compound, system, method, remark, Arrhenius activation energy referenced to the adsorbed state at 250 °C [eV], log10 of the forward rate constant from the adsorbed state (s⁻¹) at 250 °C, base-10 logarithm of the reverse rate coefficient in s⁻¹ at 250 °C, log10 of the desorption rate constant of the gaseous product in s⁻¹ at 250 °C, log10 of the reaction probability per surface collision at 250 °C
"model SiOCH: methylated a-SiO₂, 2.8 Si-CH₃ nm⁻², 1.4 OH nm⁻²", "reaction C2H3O2* + NH3 → AcOH + NH2* at a full inhibitor layer of acetic acid (bound by AcOH + OH* → C2H3O2* + H2O; 0.7 per nm²), 1.45 nm² cell, gas at 10 Pa", transition-state theory on optB88-vdW//r2SCAN+rVV10, r2SCAN+rVV10 missed its lab check on layers' densities and losses; one patch of a glass that a learned potential made; the slab may have a lower form, 0.53, 7.3, 8.6, 12.7, -7.1